[ωB97M-V/SMD//B3LYP-D4] the aqueous oxidation of the Si-C bond of SiF3-CH2SiH3 (a cluster model of SiC or SiCO) by HO2⁻, 3 further explicit waters, etchant at 1 mol/L, multistep oxidation (remark: this method missed its lab check; no saddle was found, so a constrained structure stands in for it): electronic energy of the first transition state relative to the separated reactants (Si-O forms) = -21.4 kJ/mol
[ωB97M-V/SMD//B3LYP-D4] aqueous cleavage of the B-O bond of BF2-OSi(OH)3 (a cluster model of borosilicate glass) by OH⁻ with N(CH3)4⁺, 3 further explicit waters, etchant at 1 mol/L, its parts already together, associative path (remark: this method missed its lab check; no saddle was found, so a constrained structure stands in for it): electronic energy of the first transition state relative to the separated reactants (B-O forms and 2 H transfers) = -97.8 kJ/mol
[ωB97M-V/SMD//B3LYP-D4] breaking of the Si-Ge bond in a cluster model of SiGe, SiF3-Ge(GeH3)3, on reaction with F⁻ in the aqueous phase, 3 further explicit waters, etchant at 1 mol/L, associative path (remark: this method missed its lab check; no saddle was found, so a constrained structure stands in for it): electronic energy of the first transition state relative to the separated reactants (Si-F forms) = -32.3 kJ/mol
[ωB97M-V/SMD//B3LYP-D4] the aqueous cleavage of the Si-O bond of Si(CH2NH2)(OH)2-OSiH3 (a cluster model of a low-k film or a silane's monolayer) by OH⁻, 3 further explicit waters, etchant at 1 mol/L, associative path (remark: this method missed its lab check): electronic energy of the first transition state relative to the separated reactants (Si-O forms and H transfer) = -35.4 kJ/mol, electronic energy of the second transition state relative to the separated reactants (Si-O breaks) = -55.7 kJ/mol